Calculated properties

| compound | symmetry | system | theory | remark | result |
|---|---|---|---|---|---|
| 4H-SiC | - | Al incorporated on the Si sublattice next to As incorporated on the Si sublattice (Al_{Si}–As_{Si}), 4H polytype, charge 0, on the Si site with 4 C at 1.89 to 1.90 Å and the Si site with 4 C at 1.88 to 1.89 Å, atom: As with 4 C at 1.89 to 1.93 Å, part of the defect | HSE06 ΔSCF on r2SCAN geometries | such values missed their lab check | As 3d binding energy minus that of arsenic substituting for silicon in charge state +1 -0.48 eV |
| interstitial H at the C54-TiSi2(001)/N-terminated TiN(111) coincidence interface | - | energetically preferred site, 1.38 nm² of interface per solute atom, supercell of 7:19 surface unit cells, rotated 4.2°, strain on TiN -3.1% and -3.6%, cell setting with a shortest and c longest | r²SCAN | an idealized interface, with no sites tried inside the TiN | shortest H–Si interatomic distance involving the solute 1.66 Å; shortest H–Ti interatomic distance involving the solute 1.90 Å; Bader charge of solute H -0.67 e; V_Voronoi of the H solute 9.5 Å^3 |
| gas-phase ion-pair formation e⁻ + YCp2(SiH3) → YCp2⁺ + SiH3⁻ + e⁻ | - | - | r2SCAN-D4//ωB97X-D3(BJ) | not checked against measurements | thermochemical threshold at 0 K 6.16 eV |
| AlSc | Pm-3m | Si diffusing by the vacancy mechanism, starting from Si_Sc + V_Sc, lowest-energy pair with Si moved to the Al site | RPBE on r2SCAN geometries | not checked against measurements; may not be converged with the cell's size; the host rearranges differently round the pair and the lone vacancy | Eb(solute–vacancy), with Eb > 0 for attraction 0.34 eV |
| monoclinic HfO2 | P21/c | F incorporated on the O sublattice next to La incorporated on the Hf sublattice (F_{O}–La_{Hf}), charge +1, spin 1/2, on the O site with 3 Hf at a mean 2.08 Å, about C1 symmetry, nucleus: F with 2 Hf at 2.08 to 2.23 Å and 1 La at 2.32 Å, part of the defect, 3.11 Å from the atom with the most spin | PBEsol on HSE06 geometries | - | local spin population from Voronoi analysis 0.000 electrons |
| N replacing one Si atom near the interface of the Si2N2O/Si(001) stack after H addition | - | located in Si, interface 1 at a distance of 3.9 Å | HSE | one site in one model | total spin magnetisation in charge state 0 0.00 μ_B |
| ZnO | - | Ag incorporated on the Zn sublattice next to N incorporated on the O sublattice (Ag_{Zn}–N_{O}), charge +2, spin 1, about Cs symmetry, nucleus: Ag with 1 N at 2.13 Å and 2 O at 2.25 Å, part of the defect, 2.13 Å from the atom with the most spin | r2SCAN on HSE06 geometries | transition-metal guests' couplings missed their lab check; the orbital term is left out, and may be large | isotropic ¹⁰⁷Ag hf constant -59.9 MHz; ¹⁰⁷Ag dipolar hyperfine coupling T (A∥ = a_iso + 2T) -5.72 MHz |
| parallel bilayer of CdI2-type ZnBr2 on SnSe2 sliding from AbC AbC to AbC BcA stacking | - | stacking listed bottom to top, anions in uppercase, layers strained to a common in-plane lattice constant | DFT-LDA | not checked against measurements | maximum interlayer shear stress for sliding out of AbC AbC stacking 314 MPa |
| theta-Al2O3 | - | Ga incorporated on the Al sublattice next to a H interstitial (Ga_{Al}–H_{i}), charge 0, spin 1/2, on the Al site with 4 O at a mean 1.77 Å, about C1 symmetry, nucleus: Al with 6 O at 1.82 to 2.02 Å, 4.32 Å from the atom with the most spin | DD-PBE0 on HSE06 geometries | this charge is never the stable one | ²⁷Al quadrupolar coupling constant -5.24 MHz; local spin population from Voronoi analysis 0.005 electrons |
| Al3Hf | I4/mmm | 0.2 at.% excess Hf, D022 structure | r2SCAN + dilute-defect thermodynamics | this method missed its lab check on diffusion in compounds | Q_eff (Al vacancy, ∥ c, 300 °C), formation plus migration 3.17 eV; Q_eff ∥ c (300 °C, Al antisite-vacancy pair, formation + migration) 10.66 eV; Q_eff ∥ c (300 °C, Hf antisite-vacancy pair, formation + migration) 3.37 eV; effective activation energy of Al interstitial diffusion along the c axis at 300 °C (formation + migration) 2.60 eV |
| adsorbate-free β-Si3N4(0001) surface | - | band of the N-C stretch of CH3 bonded to N (mixed with the C-C stretch of CH3 bonded to C; the lower in wavenumber of 2 such; one mode per cell) at the reacting site after the step Hf(NEtMe)4 → Hf(NEtMe)3* + NEtMe*, cell covering 1.5 square nanometres | r2SCAN+rVV10 | not checked against measurements; the product may have lower forms | surface-normal component of the infrared intensity per cell 0.7 km/mol |
| HCOOH adsorbed on Ir(111) precovered with 1.9 hfac per nm² | - | 1.61 nm² cell, hfac: hexafluoroacetylacetonate | RPBE//rev-vdW-DF2 | the same calculation in rev-vdW-DF2 missed its lab check on clean surfaces; the clean surface's cell may differ in width | adsorption energy difference from the bare surface (positive if weaker) 0.18 eV |
| non-crystalline As2Se3 | - | reaction Se-Se + H2 → Se-H + H-Se of one molecule with one Se-Se bond, at one 2.37 Å bond picked for a low product, with the attacked Se bonded to 1 Se and 1 As, and the leaving Se to 1 Se and 1 As at an angle of 97° to the bond | r2SCAN on r2SCAN+rVV10 geometries | the same calculation in r2SCAN+rVV10 missed its lab check on reaction energies; a learned potential made the glass | energy change on reaction, starting from the free gas and the gas-free glass (negative when favoured) 0.10 eV |
| amorphous InGaZnO_x (In/Ga/Zn molar ratio 5/1/6) | - | Zn atom (neighbours O at 1.94, 2.00 and 2.01 Å; H at 1.66 Å; nearest metal Zn at 2.95 Å; 1.66 Å from the defect) at interstitial H (charge -1; as H on metal; nearest metals Zn at 1.7 Å, Zn at 1.8 Å, Zn at 2.9 Å, Zn at 2.9 Å and In at 3.1 Å) | LAK ΔSCF on r2SCAN geometries | not checked against measurements; a learned potential made the glass; usually not the lowest form at this charge; without the cell's charged background, about 0.2 eV higher per unit of positive charge | XPS chemical shift ΔEb of the Zn 2p level relative to its mean in the defect-free film -0.04 eV |
| MoSi2 | I4/mmm | Rh on Mo's site | r²SCAN | - | Bader charge on Rh -0.77 e; local magnetic moment on Rh 0 μ_B; Ω_rel -1.0 Å^3; minimum Rh-Si distance 2.63 Å; minimum Rh-Mo distance 3.19 Å |
| clean GaN(10-10) slab | - | surface Ga atom (bonded to 3 N, and to C of the adsorbate; 0.1 Å above the adsorbate-free surface's top heavy atom) beside intact adsorbed CO, adsorbed at an areal density of 1.01/nm² | PBEsol ΔSCF on r2SCAN+rVV10 geometries | its lab check passed, but had no case like this | EB(Ga 2p3/2) − EB(substrate Ga 2p3/2) 0.35 eV |
| sliding parallel MoSi2N4 bilayer, from AbBcBbA BcCaCcB to AbBcBbA CaAbAaC stacking | - | compressed along the stacking direction at 4 GPa, stacking written bottom first, anions in caps | DFT-LDA | not checked against measurements | shear domain-wall energy per unit length in the FK model 2.266 eV/nm; line energy of a tensile domain wall in the Frenkel-Kontorova model 3.834 eV/nm; tensile domain wall width (Frenkel-Kontorova model) 8.28 nm |
| gaseous MgCl(OtBu) | - | name: (tert-butoxo)chloromagnesium | binary-encounter-Bethe (BEB) theory on Hartree-Fock orbitals with an ωB97M-V threshold | this method missed its lab check | maximum total electron ionization cross section σ_max 18.0 Å² |
| amorphous In-Zn oxide (In:Zn = 1:2) | - | O atom (bonded to 1 In and 3 Zn; 2.50 Å from the defect) at interstitial H (charge -1; as a hydroxyl; nearest metals Zn at 2.5 Å, In at 2.8 Å, Zn at 2.9 Å, Zn at 3.1 Å and In at 3.1 Å) | r²SCAN | not checked against measurements; a learned potential made the glass; it may ionize in a larger cell; metals trap two of the electrons, and in HSE06 such forms are almost never as stable as charge +1; without the cell's charged background, about 0.2 eV higher per unit of positive charge; with the core hole its sign may differ | O 1s binding energy shift without final-state effects, relative to the O average in the defect-free film -0.37 eV; change in the atom's initial-state O 1s binding energy on introducing the defect 0.15 eV |
| β-Ga2O3 | - | Ca incorporated on the Ga sublattice next to In incorporated on the Ga sublattice (Ca_{Ga}–In_{Ga}), charge 0, spin 1/2, on the Ga site with 6 O at a mean 2.00 Å and the Ga site with 6 O at a mean 2.00 Å, about C1 symmetry, nucleus: O with 3 Ga at 1.84 to 1.97 Å, 2.79 Å from the atom with the most spin | r2SCAN on HSE06 geometries | - | e²qQ/h for ¹⁷O 3.49 MHz; local spin population from Voronoi analysis 0.097 electrons |
| a free-standing (011) film of 8 cation layers cut from polar orthorhombic (Pca21) ZrO2 | - | polar axis c, with 4 H2O taken up on each face and 1 × (H⁺ taken off on the positive face and H⁺ added on the negative face) per 38 Å² cell | PBEsol on r2SCAN+rVV10 geometries | not checked against measurements; the bare film is only metastable | E_ads(H2O) per cell vs. the bare slab (negative = favourable) -10.006 eV |
| intermediate along the hydrolytic pathway breaking the In-P bond of In(OH)2(H2O)-PH2 (cluster model for InP) by water in aqueous medium | - | 6 further explicit waters, in pure water, hydrolysis; at this point: with the bond whole and no new group other than water on the metal | ωB97M-V/SMD//B3LYP-D4 | - | Wiberg index of the scissile In–P bond to the leaving group 0.44; IAO partial charge of the central In 1.47 e; leaving P atom charge (IAO) 0.20 e |
| Mo2C | Pbcn | Be on Mo's site | r²SCAN | - | Bader charge on Be 1.49 e; local magnetic moment on Be 0 μ_B; Ω_rel -4.5 Å^3; minimum Be-C distance 1.93 Å |
| SiH3CH3(ads) → SiH2CH3(ads) + H(ads) on CoSi2(111) (Si termination, Si precoverage 16.1 nm⁻²) | - | 1.12 nm² of surface per periodic cell | rev-vdW-DF2 | this method missed its lab check on clean surfaces' barriers; it binds differently on the clean surface | change in apparent activation energy relative to the clean surface, both measured from the gas phase 0.22 eV |
| cyclo[C(CH3)(NCH3)N(CH3)SiH] adsorbed on Ni/Si-terminated NiSi(010) (axes b < a < c) | - | - | RPBE//rev-vdW-DF2 | the same calculation in rev-vdW-DF2 missed its lab check; some starts fell apart, so it may be short-lived | energy of formation from CH4(g), NH3(g), SiH4(g) and H2(g) 5.14 eV |
| an O vacancy near the interface of amorphous SiO2 on β-Ga2O3(-201) | - | 5.1 Å into the amorphous SiO2 from interface 1, total charge 0, reaction: Si-Si + H2 → Si-H + H-Si | r²SCAN | one path at one site in one model; not checked against measurements | apparent activation energy relative to the separated neutral site and gas-phase H2 2.21 eV; final-state energy relative to the isolated neutral site and gas-phase H2 -0.33 eV |
| complex formation in water (C2H4NO2⁻ + [Rh(H2O)6]³⁺ ⇌ [Rh(C2H4NO2)(H2O)4]²⁺ + 2 H2O) | - | ligand, in any protonation state: glycinate | DLPNO-CCSD(T)/CBS//B3LYP-D4 plus ωB97M-V/SMD solvation with no outer waters | the same calculation in ωB97M-V/SMD missed its lab check; the method's mean absolute error on like measurements is 9.5 log units | log K for binding at 25 °C 35.9 |
| MoO2I2 on Mo(110) with 14.3 preadsorbed Zn atoms per nm² | - | 1.12 nm² of surface per periodic cell | rev-vdW-DF2 | this method missed its lab check on clean surfaces; an adsorbed state may be short-lived; it may split as it lands | adsorption energy E_ads (negative = bound) -1.62 eV; adsorption energy difference from the bare surface (positive if weaker) 4.66 eV |
| non-crystalline Sc2O3 | - | one Ne atom, at one cell's bottleneck, in a ring of 4 Sc and 4 O atoms, centred 1.92 Å from the nearest atom of the undisturbed glass, closest contact Ne to O 2.16 Å | r2SCAN+rVV10 | a learned potential made the glass | hop distance over the barrier 3.8 Å; Δr_max of the glass atoms (initial to final state of the jump) 0.5 Å; activation energy for that single hop out of the shallower well (coarser computational settings) 0.89 eV; diffusion barrier of that individual hop from its more stable site, with coarser settings 1.27 eV |
| Al3YN4 | Cm | Sr incorporated on the Al sublattice (Sr_{Al}), ordered alloy, Wyckoff position 2a, coordinated by 4 N at an average distance of 1.96 Å | DD-RSH-CAM | a lower state may be missing; this method missed its lab check on levels | zero-phonon line for electron capture in charge state 0 3.22 eV; reorganization energy for electron capture by the q = 0 defect 1.63 eV; ⟨ħω⟩ (e⁻ capture, initial q = 0) 43 meV; HR factor S, lower limit (e⁻ capture, charge state 0) 37.8; classical NMP barrier (e⁻ capture, initial charge state 0) 0.39 eV; Eem (radiative e⁻ capture, initial charge 0) 1.59 eV |
| amorphous indium zinc oxide with an atomic In:Zn ratio of 2:1 | - | Zn atom (bonded to 5 O; 3.87 Å from the defect) at two interstitial H from a split H2 (charge 0; as one H on metal and a hydroxyl; the metals nearest to either H are Zn at 1.6 Å, Zn at 2.4 Å, In at 2.5 Å, Zn at 2.6 Å and In at 2.7 Å) | LAK on r2SCAN geometries | such values missed their lab check; a learned potential made the glass | C_Q (e²qQ/h) of ⁶⁷Zn 16.6 MHz |
| AlN | - | Be incorporated on the Al sublattice next to a vacancy on the N sublattice (Be_{Al}–V_{N}), charge -1, spin 1/2, about Cs symmetry, nucleus: Al with 3 N at 1.90 to 1.91 Å, with the most spin | HSE | - | ²⁷Al quadrupolar coupling constant -0.94 MHz; quadrupolar asymmetry parameter ηQ 0.12; local spin population from Voronoi analysis 0.262 electrons; PAW-sphere s spin population of the atom 0.048 electrons; PAW-sphere p spin population of the atom 0.062 electrons; atomic d spin population ρd (PAW sphere) 0.002 electrons |